According to GGA-PBE, NbMoSe2Te2 (P-6m2) (remark: doubtful: the average over energy may be far from the value at the Fermi level itself, and can even change the other way) has a near-Fermi-level density of states (DOS, window half-width ≈ 0.2 eV) of 0.813 states/eV per atom.
According to GGA-PBEsol, In2GaP2Sb (I4mm) (on the lattice of In2GaAs2Sb) has a calculated bandgap energy of 0.00 eV.
At the r²SCAN level, Cd2InSbO2 (I4/mmm) (at 2.5 gigapascals) shows a near-Fermi-level density of states (DOS, window half-width ≈ 0.2 eV) of 0.110 states/eV per atom.
According to LDA, Ge8S2Se5Te (Pm) (uniaxially strained by -2% along [100]) has a CBM effective mass of 0.28 m_0.
At the PBE+D3(BJ) level, rock-salt CdTe (Fm-3m) (-3% biaxial strain in the (001) plane) shows a calculated bandgap energy of 0.00 eV. In the lab, unstrained CdTe (phase not stated) shows a band gap of 1.44 eV (300 K, direct; zincblende and wurtzite not distinguished).
At the HSE03 level, Gd2O2Se (gadolinium oxyselenide) (P-3m1) shows a net magnetic moment μ of 2.80 Bohr magnetons per atom.
At the GGA-PBEsol level, SrSc2NbO6 (P4/mmm) (at 3 GPa) shows a near-Fermi-level density of states (DOS, window half-width ≈ 0.2 eV) of 0.291 states/eV per atom.
According to PBE+D3(BJ), WReSe4 (P-6m2) (at 2 gigapascals) has a near-Fermi-level density of states (DOS, window half-width ≈ 0.2 eV) of 0.527 states/eV per atom and a highest spin moment of any atom of 0.000 μB.
At the GFN1-xTB (tight binding) level, GeSi2N4 (Imma) ((001)-plane biaxial strain: +1.6%, cell clamped out of plane) shows an E_strain of 7.441 meV atom⁻¹ and a mean biaxial stress (tension positive) of 7.589 GPa.
At the HSE06@PBE level, InGaAl2N4 (P3m1) ((11-20) plane strained biaxially by -1%) shows a calculated bandgap energy of 2.09 eV.
According to PET-OMat-S (machine-learned potential), TaNbRu5Ir (Pmm2) has a volume per atom of 14.9 Å3/atom.
According to r²SCAN, VMnAlC (P-6m2) has a net magnetic moment μ of 0.67 Bohr magnetons per atom.
According to LDA, Ga6AlN7 (C2/m) (remark: doubtful) has a hole conductivity effective mass (directional harmonic mean) of 0.699 m_0.
At the LAK level, Ba3HfPb2O9 (P4/mmm) shows a near-Fermi-level density of states (DOS, window half-width ≈ 0.4 eV) of 0.049 states/eV per atom.
At the r²SCAN level, Ga4Al2N3As3 (P3m1) ((0001) plane strained biaxially by -3%) shows a volume per atom of 15.7 Å3/atom.
According to EAM (force field), CoAg (Pm-3m) has a volume per atom of 14.2 Å3/atom.